Within DFT (r2SCAN), Sm3RuO7 (space group Amm2) is found to have an electron effective mass along the a axis of 1.5 m_e, a m_e*[010] of 6.0 m_e and a m_e*[001] of 12 m_e. Within r2SCAN+U, rhombohedral Cl6 Pu1 Sr1 (space group R3̄) is found to have a spin splitting between the valence band edges of 0.37 eV and an absolute difference between majority- and minority-spin CBM energies of 1.07 eV. tetragonal Cs3 Rb1 Te2 (space group P4̄m2) was studied in r2SCAN+rVV10, where its first-neighbor distance r(Cs–Te) equals 3.77 Å and its first-neighbor distance r(Rb–Te) equals 3.77 Å. orthorhombic Ga1 S5 Sc1 Sr2 (space group Cmc2₁) was studied in DFT (r2SCAN), where its C44 equals 26.0 GPa, its C55 equals 40.6 GPa and its C66 equals 34.6 GPa.